First-principles data

We ran rev-vdW-DF2 on the reaction Pt(CH3)3(Cp)* → Pt(cyclo[CCHCHCHCH])(CH3)3* + H* on Pt(111) (remark: this method puts whole depositions too far uphill; an adsorbate's ring lies on the surface, and has nearly left its metal; a pose with a barely broken bond is lower) and found that its reaction energy (each species adsorbed separately) is -1.62 eV.
When the reaction Co(Me-amd)2* → Co(Me-amd)* + Me-amd* on Si-terminated CoSi2(111) precovered with 8.1 H per nm² (1.49 nm² cell, Me-amd: N,N'-dimethylacetamidinate) is calculated with rev-vdW-DF2 (remark: the layer has a lower arrangement that the search missed; the saddle has no imaginary mode on a rigid slab), the Co-N distance in the transition state (breaking bond) is 2.56 Å, the net Bader charge on the adsorbate in the transition state is -1.28 e and the zero-point correction to the forward barrier is 0.00 eV.
When a gain peak (mostly the Mo-O stretch of O bonded to Mo) in the infrared difference spectrum (after less before, reacting groups only, field normal to the surface, 20 cm-1 line width) of the step MoO2Cl2 → MoO2Cl* + Cl* on bare wurtzite ZnO(10-10) (1.3 nm² cell) is calculated with r²SCAN+rVV10 (remark: not checked against measurements; the product may have lower forms), the infrared intensity gained (per cell, as that of one line of the same height) is 58 km/mol.
When an O vacancy with added H (charge +1; 0.1 Å into the Si from the interface; nearest its centre are Si at 0.9 Å, H at 1.0 Å and Si at 2.1 Å) in a stack of Si4O5N2/Si(001) stack is calculated with PBEsol on HSE06 geometries (remark: atoms' shifts narrowly missed their lab check; one small model of the interface), the initial-state Si 2p binding-energy shift caused by the defect (one atom 0.9 Å from the defect's centre) is -0.25 eV, the initial-state Si 2p binding-energy shift caused by the defect (one atom 2.1 Å from the defect's centre) is 0.33 eV, the initial-state O 1s binding-energy shift caused by the defect (one atom 2.5 Å from the defect's centre) is 0.41 eV, the initial-state Si 2p binding-energy shift caused by the defect (one atom 2.8 Å from the defect's centre) is 0.51 eV, the initial-state Si 2p binding-energy shift caused by the defect (one atom 3.0 Å from the defect's centre) is 0.44 eV and the initial-state O 1s binding-energy shift caused by the defect (one atom 3.0 Å from the defect's centre, the lower in value of 2 sorts there) is 0.22 eV.
We ran ωB97M-V/C-PCM//B3LYP-D4 on aqueous Si–C bond cleavage in the low-k SiCOH model cluster Si(OH)2F–CH3 by H2O with the assistance of ethylenediamine (3 added explicit waters, c(etchant) = 1 mol/L, along the associative path) (remark: this method missed its lab check) and found that its Gibbs energy of the reactant complex relative to the separated reactants (25 °C) is 6.0 kJ/mol, its Gibbs energy of the first transition state relative to the separated reactants (Si-O forms and 2 H transfers, 25 °C) is 42.9 kJ/mol, its Gibbs energy of the intermediate relative to the separated reactants (adduct, 25 °C) is 28.1 kJ/mol, its Gibbs energy of the second transition state relative to the separated reactants (Si-C breaks and 2 H transfers, 25 °C) is 130.1 kJ/mol and its Gibbs energy of the product complex relative to the separated reactants (25 °C) is -87.9 kJ/mol.
We ran PBE0-D3(BJ) on r²SCAN+rVV10 geometries on the reaction Sc-O + HF → Sc-F + H-O of one molecule with one Sc-O bond in amorphous Sc2O3 (at one 2.18 Å bond picked for a low transition state, with the attacked Sc bonded to 7 O, and the leaving O to 4 Sc at angles of 98°, 104° and 143° to the bond) (remark: the same calculation in r2SCAN+rVV10 missed its lab check on reaction energies; a learned potential made the glass; other bonds change too; the search is unsure in glasses with a metal; the molecule falls apart with no barrier; the attacked bond doesn't fully break) and found that its reaction energy (from the free gas and the empty glass, negative if favourable) is -1.12 eV.
When a Br atom (bonded to 3 Mo of the surface) of adsorbed atomic Br on clean Mo(110) (adsorbed at an areal density of 0.89/nm²) is calculated with r²SCAN+rVV10, the shortest bond length Br-Mo (to the surface) is 2.65 Å, the longest bond length Br-Mo (to the surface) is 2.70 Å and the height above the adsorbate-free surface's top heavy atom is 2.1 Å.
When a pair made of a P atom occupying a Si lattice site and a P atom occupying a C lattice site in 4H-carborundum (hk pair with h on the C sublattice and k on the Si sublattice, net magnetic moment 0 μB when the charge is +2 and 1 μB when it is +1) is calculated with r²SCAN + one-dimensional multiphonon theory with HSE06 coupling (remark: one charge is never the lowest (negative U); the pair isn't bound at some charges; other routes probably dominate; such values missed their lab check badly, and real capture can be far faster), the direct multiphonon capture cross-section at 300 K (hole capture at charge +1) is 2.2e-22 cm².
We ran HSE06 on a pair made of H in an interstitial position and an Al atom occupying an Y lattice site in C-type yttrium sesquioxide (charge +2, spin 1/2, on the Y site with 6 O at a mean 2.28 Å, about C1 symmetry, nucleus: O with 4 Y at 2.23 to 2.38 Å, 2.75 Å from the atom with the most spin) and found that its isotropic ¹⁷O hyperfine coupling a is -14.4 MHz, its axial ¹⁷O hyperfine coupling b (A∥ = a + 2b) is -12.7 MHz, its net spin on the atom (in its Voronoi cell) is 0.072 electrons, its net s spin on the atom (in its PAW sphere) is 0.002 electrons and its net p spin on the atom (in its PAW sphere) is 0.067 electrons.
When an N atom (bonded to 2 C and Hf, and to Si of the surface; one of 2 alike) of intact adsorbed HfCp(NMe2)3 on SiO2 (amorphous, dried, strained and exposed Si, free OH: 1.4/nm²) (adsorbed at an areal density of 0.69/nm²) is calculated with PBEsol ΔSCF on r²SCAN+rVV10 geometries (remark: not checked against measurements; one small patch, and a learned potential made the glass; the surface is metastable, as it has a lower form; partly dissociated, with a bond stretched by over 18%), the core-level N 1s binding-energy shift (relative to N bonded to 2 C and Hf in gaseous HfCp(NMe2)3, a mean over 3 such atoms) is 1.96 eV.
We ran r²SCAN+rVV10//rev-vdW-DF2 on the reaction HI* → H* + I* on Ru(0001) precovered with 1.3 cod per nm² (1.59 nm² cell, cod: 1,5-cyclooctadiene) (remark: the same calculation in rev-vdW-DF2 missed its lab check on clean surfaces' barriers; the clean surface's value is doubtful; the saddle is mainly another motion than the bond's breaking; the clean surface's cell may differ in width) and found that its energy of the transition state less that on the clean surface, both relative to the gas is 0.25 eV.
When a C atom (in C2H6In; bonded to 3 H and In; one of 2 alike) of the adsorbed product of the step InMe3 → InMe2* + Me* on O-covered W(110) (0.50 ML, threefold sites, 2×1) (adsorbed at an areal density of 0.88/nm²) is calculated with r²SCAN on r²SCAN+rVV10 geometries (remark: the product may have lower forms), the Bader charge of C (ground state) is -0.41 e, the Bader charge of C (with the core hole, counting its charge) is -1.21 e, the adsorbate's gain of Bader electrons with the core hole (which overstates the charge transfer) is 0.57 and the range of the initial-state C 1s shifts over the like atoms (highest less lowest) is 0.08 eV.
We ran r2SCAN on an In atom (bonded to 6 O; 3.98 Å from the defect) at an O vacancy (charge 0; the missing O was bonded to 2 In, 1 Ga and 1 Zn; nearest metals Ga at 1.4 Å, In at 2.0 Å, In at 2.2 Å, Zn at 2.6 Å and Ga at 3.2 Å) in a-In–Ga–Zn–O with cation ratio In:Ga:Zn = 3:1:1 (remark: such values missed their lab check, which had only other elements; a learned potential made the glass; it may ionize in a larger cell) and found that its quadrupole coupling C_Q of ¹¹⁵In is 211 MHz and its field-gradient asymmetry η is 0.49.
We ran ωB97X-D3(BJ) on the transition state for protolytic elimination of CH4 from Ga(CH3)3 + HN(CH3)2 to form Ga(N(CH3)2)(CH3)2 in the gas phase (singlet pathway) and found that its Ga-C distance (breaking bond) is 2.27 Å, its Ga-C Mayer bond order (breaking bond) is 0.51, its H-N distance (breaking bond) is 1.35 Å, its H-N Mayer bond order (breaking bond) is 0.35, its Ga-N distance (forming bond) is 2.00 Å and its Ga-N Mayer bond order (forming bond) is 0.59.
When a Ti atom occupying a Ga lattice site in zinc-blende gallium monophosphide (charge -1, spin 1, about Td symmetry, nucleus: Ga with 4 P at 2.33 to 2.37 Å, 3.87 Å from the atom with the most spin, mean of 12 alike) is calculated with PBEsol on HSE06 geometries, the net spin on the atom (in its Voronoi cell) is 0.016 electrons.
When the breaking of the Si–N bond by two molecules of aqueous HF in a Si(NH2)F2-N(SiH3)2 cluster representing silicon nitride (explicit solvation by 3 extra waters, 1 molar etchant in preassociated form, associative channel) is calculated with r²SCAN-D4/SMD//B3LYP-D4 (remark: this method missed its lab check; no saddle was found, so a constrained structure stands in for it), the Gibbs energy of the first transition state relative to the separated reactants (Si-F forms, 25 °C) is 32.9 kJ/mol.
When the reaction GeH3* + H* → GeH2* + H2(g) (elimination from an adsorbed fragment; the group's H leaves with the other site's H) at two bonded surface atoms (Ge-GeH3 and Ge-H) on otherwise H-covered Ge(110) (1.36 nm² cell) is calculated with HSE06-D3(BJ)//r²SCAN+rVV10 (remark: not checked against measurements; other bonds change too), the reaction energy (to the separated products) is 1.63 eV, the reaction energy (to the adsorbed products, before desorption) is 1.55 eV and the desorption energy of the gaseous product is 0.08 eV.
When a recoiling Ga atom in gallium(III) antimonide (GaSb) (F-43m) (primary knock-on atom with 4 bonds to Sb, initial velocity along [0.27 -0.77 1], 48° from head-on with a bonded neighbor, aimed 1.1 Å wide of the Ga atom 4.2 Å ahead, 144-atom system at 0 K) is calculated with r²SCAN molecular dynamics (remark: not checked against measurements), the threshold displacement energy (for any lasting damage) is 7.24 eV and the threshold displacement energy (for a Frenkel pair, not necessarily of the struck atom) is 7.24 eV.
When an In atom (bonded to 6 O at 2.12 to 2.31 Å) in a-In–Ga–Zn–O with cation ratio In:Ga:Zn = 3:2:1 (pristine, quenched model 5) is calculated with HSE06 on r²SCAN geometries (remark: such values missed their lab check, which had only other elements; a learned potential made the glass), the quadrupole coupling C_Q of ¹¹⁵In is -159 MHz.
When an O atom (bonded to 4 In; 3.46 Å from the defect) at interstitial H (charge -1; as H on metal; nearest metals Zn at 1.8 Å, In at 1.9 Å, In at 2.9 Å, In at 3.3 Å and In at 3.4 Å) in amorphous In-Ga-Zn oxide (In:Ga:Zn = 10:1:1) is calculated with LAK on r²SCAN geometries (remark: such values missed their lab check; a learned potential made the glass; the structure isn't a minimum in HSE06; usually not the lowest form at this charge), the quadrupole coupling C_Q of ¹⁷O is -1.36 MHz.
When a tellurium divacancy in cubic cadmium(II) telluride (lowest formation energy configuration for each q) is calculated with r2SCAN (remark: the pair may not be bound; not checked against measurements), the lowest principal value of the elastic dipole (positive if it expands the crystal) (charge +4, Fermi level at the valence band top) is 21.0 eV, the middle principal value of the elastic dipole (positive if it expands the crystal) (charge +4, Fermi level at the valence band top) is 21.6 eV and the highest principal value of the elastic dipole (positive if it expands the crystal) (charge +4, Fermi level at the valence band top) is 21.8 eV.
We ran HSE06 on r²SCAN+rVV10 geometries on a free-standing Hf0.5Zr0.5O2 slab (parent phase: polar orthorhombic Pca21, orientation: (001), cation layers: 3) (polar axis: c, ordering: alternate Hf/Zr planes, supercell: 1×2, O²⁻ transferred from negative to positive face: 1 per 53 Å²) (remark: not checked against measurements; it may have no barrier to the lower form; only metastable; the k-mesh can miss a band edge) and found that its ionisation energy (polarization's positive face) is 8.65 eV, its ionisation energy (polarization's negative face) is 7.82 eV, its electron affinity (polarization's positive face) is 4.24 eV, its electron affinity (polarization's negative face) is 3.41 eV and its calculated band gap (counting any surface states) is 4.4 eV.
We ran ωB97M-V//ωB97X-D3(BJ) on the exchange reaction HfH2F2(g) + BH3(g) → HfH3F(g) + BH2F(g) (remark: not checked against measurements) and found that its reaction enthalpy at 298 K is 91.9 kJ/mol, its Gibbs energy of reaction at 100 °C and 1 bar is 88.9 kJ/mol, its Gibbs energy of reaction at 200 °C and 1 bar is 88.2 kJ/mol, its Gibbs energy of reaction at 300 °C and 1 bar is 87.6 kJ/mol and its Gibbs energy of reaction at 400 °C and 1 bar is 87.0 kJ/mol.
When SiGe (F-43m) with Cd replacing 3.12% of the Si atoms (7.3×10²⁰ cm⁻³) (atomically ordered alloy, neutral dopants on a regular lattice, r2SCAN cell of the dopant-free crystal, SOC off) is calculated with LAK on r²SCAN geometries (remark: not checked against measurements; its carriers are neither clearly free nor bound; the valence band edge is ill-defined), the shift on doping of the lowest level into which the valence band edge splits (minority spin) is -0.417 eV, the spectral weight of the lowest level into which the valence band edge splits (minority spin) is 43 %, the shift on doping of the second-lowest level into which the valence band edge splits (minority spin) is 0.523 eV and the spectral weight of the second-lowest level into which the valence band edge splits (minority spin) is 55 %.
When SiH2CH3* on Si-terminated Mo3Si(110) precovered with 8.9 Si*/nm² (surface cell area 1.35 nm²) is calculated with r²SCAN+rVV10//rev-vdW-DF2 (remark: the same calculation in rev-vdW-DF2 missed its lab check on clean surfaces), the formation energy (against CH4(g), SiH4(g) and H2(g)) is -0.73 eV and the change in adsorption energy from the clean surface (positive if weaker) is 0.46 eV.
When gaseous Cu(Me-amd)2 (name: bis(N,N'-dimethylacetamidinato)copper) is calculated with ωB97M-V//ωB97X-D3(BJ) (remark: not checked against measurements; the double hybrid and the other functionals disagree), the adiabatic electron affinity (the anion is rearranged) is 1.89 eV.
When polar orthorhombic HfO2 (space group Pca2_1) with 6.25% of the cations replaced by La and 6.25% by V (at zero stress, single quasirandom Hf28La2V2O64 supercell without domain walls, tensor axes: 1 long axis, 3 along P (P = 0 in fluorite)) is calculated with r2SCAN (remark: not checked against measurements; uncertain, as one strain is very soft; functionals disagree widely), the piezoelectric constant d33 is 0.5 pm/V.
When a pair made of interstitial O and a W atom occupying a Hf lattice site in monoclinic hafnium(IV) oxide (P2_1/c) (charge -1, spin 1/2, about C1 symmetry, nucleus: Hf with 8 O at 2.06 to 2.44 Å, 3.4 Å from the atom with the most spin) is calculated with r²SCAN on HSE06 geometries (remark: hardly checked against measurements for such a metal; the isotropic part lacks core polarization), the isotropic ¹⁷⁷Hf hyperfine coupling a is 26.5 MHz and the axial ¹⁷⁷Hf hyperfine coupling b (A∥ = a + 2b) is 0.56 MHz.
We ran r2SCAN on an O atom (bonded to 2 Ga and 1 Zn at 1.84 to 1.97 Å) (the higher in coupling of 2 such) in amorphous Ga-Zn oxide (Ga:Zn = 2:1) (defect-free, quenched sample 6) (remark: such values missed their lab check; a learned potential made the glass) and found that its quadrupole coupling C_Q of ¹⁷O is 5.31 MHz and its field-gradient asymmetry η is 0.59.
We ran r2SCAN on a free-standing 2.34 nm thick (001) film of tantalum monoarsenide (TaAs) (I4_1md) (asymmetric slab of 16 atomic layers, Ta-terminated top surface) (remark: a lower magnetic state may have been missed; the relaxation wasn't fully converged; magnetic here, unlike the bulk, perhaps spuriously) and found that its density of states at the Fermi level is 0.263 states/(eV atom).
When 4H-SiC (P63mc) with S on 6.25% of the Si sites (3.0×10²¹ cm⁻³) (periodic array of neutral dopants, site beside 4 C (quasi-cubic), at the undoped r2SCAN lattice, site symmetry m, no spin-orbit coupling) is calculated with HSE06 on r²SCAN geometries (remark: not checked against measurements), the shift of the valence band edge on doping (aligned at the host's cores) is 0.016 eV, the spectral weight kept by the valence band edge is 84 %, the share of the valence band edge on S is 3.9 %, the shift of the conduction band edge on doping (aligned at the host's cores) is -0.034 eV, the spectral weight kept by the conduction band edge is 89 % and the share of the conduction band edge on S is 9.1 %.
When adsorbed atomic Cl on the (111) surface of Co (Fm-3m) (unreconstructed, with the B step (close-packed, with a triangular microfacet), on the vicinal (332) surface with terraces 11.3 Å wide, one Cl per 7.3 Å of step, with Cl at the step, bonded to 2 Co of the step's edge) is calculated with PBEsol (remark: not checked against measurements), the energy relative to its best terrace site is -0.24 eV.